DFT results

When cubic Rb3Bi in Fm-3m (+0.75% uniaxial strain along [111]) is calculated with DFT-LDA, the E_strain is 0.264 meV/atom and the axial stress under uniaxial loading (tensile positive) is 0.254 GPa.
When PrRu₃B₂ in P6/mmm ((0001) plane strained biaxially by -3%) is calculated with SevenNet-0 (machine-learned potential), the E_strain is 26.27 meV/atom and the half-trace of the in-plane stress tensor (compression negative) is -10.53 GPa.
When Pb₂HfTiO₆ in I4/m ((001) plane strained biaxially by -0.8%) is calculated with DFT (PBEsol), the E_strain is 1.742 meV/atom and the half-trace of the in-plane stress tensor (compression negative) is -2.464 GPa.
We ran GFN1-xTB (tight binding) on GeSi2N4 in Cc (-3% uniaxial strain along [001]) and found that its E_strain is 9.114 meV/atom and its axial stress under uniaxial loading (tensile positive) is -8.968 GPa.
We ran PET-MAD-S 1.6+D3(BJ) (machine-learned potential) on LiOH in P4/nmm (-2.4% uniaxial strain along [110], other dimensions held) and found that its E_strain is 1.400 meV/atom and its axial stress under uniaxial loading (tensile positive) is -2.257 GPa.
We ran DFT (PBEsol) on Na₂PtO₂ in Immm (ε_[001] = +1.5%, uniaxial) and found that its E_strain is 0.769 meV/atom and its axial stress under uniaxial loading (tensile positive) is 1.470 GPa.
When SnCdSe₂ in P4/mmm (uniaxially strained by +2.4% along [001], zero transverse strain) is calculated with PET-OMAD-S (machine-learned potential), the E_strain is 4.621 meV/atom and the axial stress under uniaxial loading (tensile positive) is 2.416 GPa.
When AlBN₂ in P4̄m2 ((100) plane strained biaxially by +1%) is calculated with DFT (PBE), the E_strain is 3.125 meV/atom and the half-trace of the in-plane stress tensor (compression negative) is 6.258 GPa.
We ran PET-OMat-S (machine-learned potential) on Ta₂NbVO₁₀ in Pm ((100) plane strained biaxially by +1%) and found that its E_strain is 3.380 meV/atom and its half-trace of the in-plane stress tensor (compression negative) is 3.897 GPa.
When CuPt-ordered In2PAs in R3m (+1% uniaxial strain along [0001]) is calculated with GFN1-xTB (tight binding), the E_strain is 0.580 meV/atom and the axial stress under uniaxial loading (tensile positive) is 0.698 GPa.
We ran PBE+D3(BJ) on WMoS₄ in P6̄m2 (+2% (0001) biaxial strain, out-of-plane dimension fixed) and found that its E_strain is 11.88 meV/atom and its half-trace of the in-plane stress tensor (compression negative) is 5.487 GPa.
We ran DFT (PBEsol) on ScGaN₂ in R3̄m ((0001) plane strained biaxially by -1%) and found that its E_strain is 3.389 meV/atom and its half-trace of the in-plane stress tensor (compression negative) is -5.383 GPa.
When wurtzite MgO in P63mc (+1.6% uniaxial strain along [11-20]) is calculated with rigid-ion Morse (force field), the E_strain is 0.576 meV/atom and the axial stress under uniaxial loading (tensile positive) is 0.871 GPa.
When β-quartz SiO₂ (applied [112̄0]–[11̄00] shear of +3%) is calculated with PET-OMAD-S (machine-learned potential), the E_strain is 2.023 meV/atom and the shear stress is 1.558 GPa.
We ran SevenNet-0 (machine-learned potential) on Nb₂RuIrO₈ in Cmmm (ε_[010] = +3%, uniaxial) and found that its E_strain is 8.750 meV/atom and its axial stress under uniaxial loading (tensile positive) is 7.888 GPa.
When TiSiO₄ in Cmmm (+1.5% (001) biaxial strain, out-of-plane dimension fixed) is calculated with DFT (PBEsol), the E_strain is 6.130 meV/atom and the half-trace of the in-plane stress tensor (compression negative) is 7.424 GPa.